Calculated properties

r2SCAN run on intermetallic Au4Cu3In (I4/mmm, tetragonal), uniaxial strain ε = +1.6% along [100] (remark: doubtful) finished: strain energy per atom = -0.277 meV atom⁻¹
PET-OMat-S (machine-learned potential) run on intermetallic Nb4Al3 (I4/mmm, tetragonal), under biaxial strain of +3% in the (001) plane, other dimensions fixed finished: strain energy per atom = 28.53 meV atom⁻¹, average in-plane normal stress (+ tensile, − compressive) = 8.139 GPa
PET-OMat-S (machine-learned potential) run on tetragonal RuTa, uniaxial strain ε = -0.75% along [001] finished: strain energy per atom = 0.585 meV atom⁻¹, uniaxial tensile stress (negative in compression) = -1.533 GPa
PBEsol run on Ti3Co5Al2 (P4/mmm), +1.2% biaxial strain in the (001) plane finished: strain energy per atom = 2.874 meV atom⁻¹, average in-plane normal stress (+ tensile, − compressive) = 3.238 GPa